First-principles data

## gaseous SiMe3(NEtMe), name: (ethylmethylamino)trimethylsilane
ωB97M-V//ωB97X-D3(BJ) results
cation relaxation energy (E_relaxed − E_neutral geometry): -0.46 eV

## gaseous BH(OtBu), name: (tert-butoxo)hydridoboron
ωB97M-V//ωB97X-D3(BJ) results
cation relaxation energy (E_relaxed − E_neutral geometry): -1.71 eV

## gaseous SiH3(iPr), name: isopropylsilane
ωB97M-V//ωB97X-D3(BJ) results
cation relaxation energy (E_relaxed − E_neutral geometry): -0.96 eV

## gaseous VCl4, name: vanadium tetrachloride
ωB97M-V//ωB97X-D3(BJ) results
cation relaxation energy (E_relaxed − E_neutral geometry): -0.24 eV
energy of the optimised anion relative to the vertically formed anion: -0.52 eV

## gaseous S(OH), name: hydroxosulfur
ωB97M-V//ωB97X-D3(BJ) results
cation relaxation energy (E_relaxed − E_neutral geometry): -0.20 eV
energy of the optimised anion relative to the vertically formed anion: -0.23 eV

## gaseous MoBr2(CO)3, name: dibromotricarbonylmolybdenum
ωB97M-V//ωB97X-D3(BJ) results
remark: a ground state's spin is unsure
cation relaxation energy (E_relaxed − E_neutral geometry): -0.62 eV
energy of the optimised anion relative to the vertically formed anion: -0.77 eV

## gaseous SiH3(OAc), name: (acetato)silane
ωB97M-V//ωB97X-D3(BJ) results
ΔE for relaxation of the cation from the neutral geometry to a weakly bound fragment complex: -0.65 eV

## gaseous Ni(CO)3(NMe3), name: tricarbonyl(trimethylamine)nickel
ωB97M-V//ωB97X-D3(BJ) results
cation relaxation energy (E_relaxed − E_neutral geometry): -0.62 eV

## gaseous SiF2(NCO), name: difluoro(isocyanato)silicon
ωB97M-V//ωB97X-D3(BJ) results
cation relaxation energy (E_relaxed − E_neutral geometry): -1.54 eV
energy of the optimised anion relative to the vertically formed anion: -0.90 eV

## gaseous Si(CF3), name: (trifluoromethyl)silicon
ωB97M-V//ωB97X-D3(BJ) results
change in cation energy upon geometry optimization from the neutral structure (cation rearranges): -1.86 eV
energy of the optimised anion relative to the vertically formed anion: -0.16 eV

## gaseous ZrCl3I, name: trichloroiodozirconium
ωB97M-V//ωB97X-D3(BJ) results
cation relaxation energy (E_relaxed − E_neutral geometry): -0.44 eV
energy of the optimised anion relative to the vertically formed anion: -0.50 eV

## gaseous PMe2(NHMe), name: dimethyl(methylamino)phosphine
ωB97M-V//ωB97X-D3(BJ) results
cation relaxation energy (E_relaxed − E_neutral geometry): -1.22 eV

## gaseous MoCl4(NEt2), name: tetrachloro(diethylamido)molybdenum
ωB97M-V//ωB97X-D3(BJ) results
remark: the ion is at best metastable
cation relaxation energy (E_relaxed − E_neutral geometry): -0.11 eV

## gaseous MoO2Br, name: bromodioxomolybdenum
ωB97M-V//ωB97X-D3(BJ) results
cation relaxation energy (E_relaxed − E_neutral geometry): -0.32 eV

## gaseous GaMe2(NEtMe), name: (ethylmethylamido)dimethylgallium
ωB97M-V//ωB97X-D3(BJ) results
cation relaxation energy (E_relaxed − E_neutral geometry): -0.44 eV

## gaseous OsO2Cl, name: chlorodioxoosmium
ωB97M-V//ωB97X-D3(BJ) results
cation relaxation energy (E_relaxed − E_neutral geometry): -0.27 eV
energy of the optimised anion relative to the vertically formed anion: -0.20 eV

## gaseous RuH4, name: ruthenium tetrahydride
ωB97M-V//ωB97X-D3(BJ) results
change in cation energy upon geometry optimization from the neutral structure (cation rearranges): -1.03 eV
energy of the optimised anion relative to the vertically formed anion: -0.49 eV

## gaseous InF3(C2H4), name: (ethylene)trifluoroindium
ωB97M-V//ωB97X-D3(BJ) results
change in cation energy upon geometry optimization from the neutral structure (cation rearranges): -2.10 eV
energy of the optimised anion relative to the vertically formed anion: -1.49 eV

## gaseous Ag(PF3), name: (trifluorophosphine)silver
ωB97M-V//ωB97X-D3(BJ) results
cation relaxation energy (E_relaxed − E_neutral geometry): -0.54 eV
energy of the optimised anion relative to the vertically formed anion: -0.30 eV

## gaseous InCl3(NHMe2), name: trichloro(dimethylamine)indium
ωB97M-V//ωB97X-D3(BJ) results
ΔE for relaxation of the cation from the neutral geometry to a weakly bound fragment complex: -1.68 eV

## gaseous Co(SiH3)(CO)2, name: dicarbonyl(silyl)cobalt
ωB97M-V//ωB97X-D3(BJ) results
remark: a ground state's spin is unsure; spin-contaminated
change in cation energy upon geometry optimization from the neutral structure (cation rearranges): -1.20 eV
energy of the optimised anion relative to the vertically formed anion: -0.59 eV

## gaseous In(OMe)2, name: dimethoxoindium
ωB97M-V//ωB97X-D3(BJ) results
cation relaxation energy (E_relaxed − E_neutral geometry): -0.92 eV
energy of the optimised anion relative to the vertically formed anion: -0.52 eV

## gaseous GaMe3(OH2), name: aquatrimethylgallium
ωB97M-V//ωB97X-D3(BJ) results
cation relaxation energy (E_relaxed − E_neutral geometry): -1.16 eV

## gaseous AlH2(SMe), name: dihydrido(methanethiolato)aluminium
ωB97M-V//ωB97X-D3(BJ) results
cation relaxation energy (E_relaxed − E_neutral geometry): -0.39 eV

## gaseous HfCp2(NH2), name: amidobis(cyclopentadienyl)hafnium
ωB97M-V//ωB97X-D3(BJ) results
cation relaxation energy (E_relaxed − E_neutral geometry): -0.07 eV

## gaseous AsH2Me, name: methylarsine
ωB97M-V//ωB97X-D3(BJ) results
cation relaxation energy (E_relaxed − E_neutral geometry): -0.63 eV

## gaseous CaI, name: calcium monoiodide
ωB97M-V//ωB97X-D3(BJ) results
cation relaxation energy (E_relaxed − E_neutral geometry): 0.01 eV
energy of the optimised anion relative to the vertically formed anion: -0.12 eV

## gaseous Si(OMe)3(O2CH), name: (formato)trimethoxysilane
ωB97M-V//ωB97X-D3(BJ) results
cation relaxation energy (E_relaxed − E_neutral geometry): -1.02 eV

## gaseous SiMe2(NCO), name: (isocyanato)dimethylsilicon
ωB97M-V//ωB97X-D3(BJ) results
cation relaxation energy (E_relaxed − E_neutral geometry): -1.18 eV
energy of the optimised anion relative to the vertically formed anion: -0.70 eV

## gaseous SbCl3(PH3), name: trichloro(phosphine)antimony
ωB97M-V//ωB97X-D3(BJ) results
remark: DFT may falsely share the charge between the ion's pieces
ΔE for relaxation of the cation from the neutral geometry to a weakly bound fragment complex: -0.85 eV

## gaseous SiI(OMe), name: iodo(methoxo)silicon
ωB97M-V//ωB97X-D3(BJ) results
cation relaxation energy (E_relaxed − E_neutral geometry): -0.34 eV
energy of the optimised anion relative to the vertically formed anion: -0.38 eV

## gaseous tBuCHO, name: 2,2-dimethylpropanal
ωB97M-V//ωB97X-D3(BJ) results
cation relaxation energy (E_relaxed − E_neutral geometry): -0.22 eV